We ran r²SCAN on a neutral Ge vacancy (V(Ge)) in SrRhGeSi₂ (I4mm) (25-atom cell) and found that its mean radial displacement of the defect's first coordination shell (positive outward) is 0.257 Å and its maximum host-atom displacement is 0.315 Å.